nitrogen-doped CdTe (F-43m) with a dopant concentration of 9.0×10²⁰ atoms/cm³ (6.25% of the tellurium replaced), periodic array of neutral dopants, at the undoped r2SCAN+rVV10 lattice, no spin-orbit coupling
functional: LAK on r²SCAN geometries
remark: not checked against measurements
number of delocalised holes introduced per dopant: 1

GaAlAs₂ in the P-4m2 structure with 6.25% substitution of Al by Cd (6.8×10²⁰ cm⁻³), ordered alloy, periodic array of neutral dopants, at the undoped r2SCAN lattice, no spin-orbit coupling
functional: LAK on r²SCAN geometries
remark: not checked against measurements
number of delocalised holes introduced per dopant: 1

nitrogen-doped CdTe (F-43m) with a dopant concentration of 4.5×10²⁰ atoms/cm³ (3.12% of the tellurium replaced), periodic array of neutral dopants, at the undoped r2SCAN+rVV10 lattice, no spin-orbit coupling
functional: TASK on r²SCAN geometries
remark: not checked against measurements
number of delocalised holes introduced per dopant: 1